DFT results

We ran r2SCAN+SOC on BaCuBiTe3 [No. 11] (remark: doubtful: it includes the strain energy of another functional's geometry) and found that its heat of formation is -0.77 eV atom⁻¹. When MgCdHg4S6 [No. 8] is calculated with PBEsol, the heat of formation is -0.45 eV atom⁻¹.